Calculated properties

SrZnCrP2O8 (space group P-1), (-111) surface, terminated by Zn (out of ZnO), with O (out of ZnO) and O beneath by r2SCAN+U → average surface stress (f_xx + f_yy)/2 (positive in tension) 0.2 N/m
intermetallic ScTiFe4 (space group F-43m), (111) surface, terminated by 3 Fe, with Ti beneath and, on the other side, Sc-terminated, with Fe beneath by r2SCAN → averaged surface energy E_surf 2.33 J m-2, azimuthally averaged mean surface stress (tensile > 0) 1.3 N/m
barium lanthanum bismuth oxide Ba2LaBiO6 (space group C2/m), (001) surface, terminated by half a plane of La, with O beneath, from the bulk band edges by r2SCAN → ionization potential 3.58 eV
BaBe2Si2O7 (space group Pmn21), Si vacancy by HSE06 (remark: further charges may be stable) → trap level E_t − E_v (2+/0) 1.92 eV, trap depth E_c − E_t (2+/0) 5.72 eV, trap level E_t − E_v (0/2−) 3.18 eV, trap depth E_c − E_t (0/2−) 4.46 eV, trap level E_t − E_v (2−/4−) 4.26 eV, trap depth E_c − E_t (2−/4−) 3.38 eV
gallium tin oxide Ga4SnO7 (space group Pmn21), F_{O}, site 4b at 0.14 0.18 0.65 by HSE06 → trap level E_t − E_v (1+/1−) 2.73 eV, trap depth E_c − E_t (1+/1−) 1.18 eV
barium nickel germanide BaNi2Ge (space group Pmmn), (010) surface, Ni-terminated, with BaGe beneath by r2SCAN → outward displacement of the outermost Ni atoms relative to the slab centre -0.28 Å
anorthite (Al2CaSi2O8) (space group P-1), P_{Si}, site 2i at 0.48 0.75 0.95 by r2SCAN with HSE06 band edges → number of unpaired electrons per defect of charge +1 0.00, number of unpaired electrons per defect of charge 0 1, number of unpaired electrons per defect of charge -1 0.00
C5H5N2NaO4 (space group P-1) by r2SCAN+rVV10 → exfoliation energy normalised by in-plane area 37.8 meV Å⁻², layer exfoliation energy (ΔE_exf) 41 meV per atom, monolayer E_vac − E_VBM 6.66 eV, depth of the monolayer conduction band minimum below the vacuum level 4.50 eV
Fe2GeO4 (space group I41/a), (110) surface, terminated by half a plane of Fe2O4, with Ge beneath by r2SCAN+U → averaged surface energy E_surf 1.18 J m-2, empty surface state depth below E_C 0.13 eV, azimuthally averaged mean surface stress (tensile > 0) 0.7 N/m
hexagonal La2O3, (01-11) surface, O-terminated, with La beneath by r2SCAN → calculated E_g,surf 3.99 eV
Ag2CdSnSe3S (space group Cm), N on S's site, in the growth that favours it most by r2SCAN+rVV10 with HSE06 band edges (remark: further charges may be stable) → E_form at the VBM (q = -1) 4.00 eV
HfZr3O8 (space group I-42m), Cl on O's site, site 8i at 0.25 0.25 0.85 by r2SCAN with HSE06 band edges → photoluminescence linewidth at 300 K for recombination of a valence-band hole with the defect in charge state -1 0.55 eV
SrPt2 (space group Fd-3m), (110) surface, ending in half a plane of Pt over SrPt by r2SCAN → work function φ 3.71 eV
BaZn3ScGaO7 (space group P63mc), (11-20) surface, ending in half a plane of Zn2O4 over BaZnScGaO3 by r2SCAN → surface energy σ 1.22 J m-2
barium tantalum oxide Ba5Ta4O15 (space group P-3m1), V_{Ta}^×, site 2c at 0 0 0.31, Ta-rich by r2SCAN → unrelaxed E_form 19.03 eV, change in total magnetic moment 1 μ_B
InHgAsSe (space group R3m) by r2SCAN+rVV10 → E_form -0.32 eV atom⁻¹
Dy3Ni6Al2 (space group Im-3m), Al and Ni on each other's sites, charge: 0 by r2SCAN → swap energy ΔE_swap for two nearby atoms 1.12 eV
In3AsSe3 (space group Cm), As vacancy, in the growth that favours it most by r2SCAN+rVV10 with HSE06 band edges (remark: further charges may be stable) → E_form at the VBM (q = 0) 1.90 eV, E_form at the VBM (q = -1) 2.25 eV, E_form at the VBM (q = -2) 3.88 eV
ordered Sr0.75Ca0.25SnO3 (space group Pm), (010) surface, O-terminated, with O and 2 Sn beneath, from the bulk band edges by HSE06 → electron affinity χ 3.30 eV
gallium aluminum arsenide GaAl2As3 (space group Cc), As_{Ga}, in the growth that favours it most by r2SCAN with HSE06 band edges → E_form at the VBM (q = +2) 0.13 eV, E_form at the VBM (q = +1) 0.67 eV, E_form at the VBM (q = 0) 1.66 eV, E_form at the VBM (q = -1) 3.65 eV, E_form at the VBM (q = -2) 5.76 eV, E_form at the VBM (q = -3) 8.44 eV
barium strontium tantalum oxide Ba3SrTa2O9 (space group P-3m1), (0001) surface, terminated by half a plane of Sr, with Ba beneath, from the bulk band edges by HSE06 → electron affinity χ -1.54 eV
bixbyite In2O3, F_{O}–V_{In} pair by PBE0 → complex binding energy for (F_{O}-V_{In})′′ formed from F_{O}^• + V_{In}′′′ (isolated defects minus complex) 1.68 eV
GaGeCl (space group Cmcm) by r2SCAN+rVV10 → calculated energy gap 0.63 eV
ordered CuAlTe1.5S0.5 (space group C2), (110) surface, Cu-terminated, with Te beneath, from the bulk band edges by HSE06 → ionization potential 5.43 eV